When anti-post-perovskite V₃PN is calculated with r²SCAN (remark: not checked against measurements), the Fermi surface area (both spin channels included) is 26.5 Å⁻², the Fermi velocity averaged over the Fermi surface is 3.15 ×10⁵ m/s and the N(E_F) is 0.632 states/(eV atom).
When CaCu2Si2 (space group I4/mmm) is calculated with PBEsol (remark: not checked against measurements), the Fermi surface area (both spin channels included) is 25.4 Å⁻², the Fermi velocity averaged over the Fermi surface is 8.53 ×10⁵ m/s and the N(E_F) is 0.298 states/(eV atom).
When AlB2-type niobium diboride is calculated with PBEsol (remark: not checked against measurements), the Fermi surface area (both spin channels included) is 50.7 Å⁻², the Fermi velocity averaged over the Fermi surface is 8.96 ×10⁵ m/s and the N(E_F) is 0.339 states/(eV atom).
When Li₂PdIn (space group F-43m) is calculated with HSE06 (remark: not checked against measurements), the Fermi surface area (both spin channels included) is 34.2 Å⁻², the Fermi velocity averaged over the Fermi surface is 11.2 ×10⁵ m/s and the N(E_F) is 0.318 states/(eV atom).
We ran HSE06 on CsCl-type IrAl (remark: not checked against measurements) and found that its Fermi surface area (both spin channels included) is 11.4 Å⁻², its Fermi velocity averaged over the Fermi surface is 9.94 ×10⁵ m/s and its N(E_F) is 0.145 states/(eV atom).
We ran LAK on θ-CuGa₂ (space group P4/mmm) (remark: not checked against measurements) and found that its Fermi surface area (both spin channels included) is 29.2 Å⁻², its Fermi velocity averaged over the Fermi surface is 12.8 ×10⁵ m/s and its N(E_F) is 0.225 states/(eV atom).
We ran TASK on CrB-type HfAl (space group Cmcm) (remark: not checked against measurements) and found that its Fermi surface area (both spin channels included) is 24.2 Å⁻², its Fermi velocity averaged over the Fermi surface is 6.62 ×10⁵ m/s and its N(E_F) is 0.461 states/(eV atom).
When LuRu (space group Pm-3m) is calculated with HSE06 (remark: not checked against measurements), the Fermi surface area (both spin channels included) is 39.7 Å⁻², the Fermi velocity averaged over the Fermi surface is 9.73 ×10⁵ m/s and the N(E_F) is 0.469 states/(eV atom).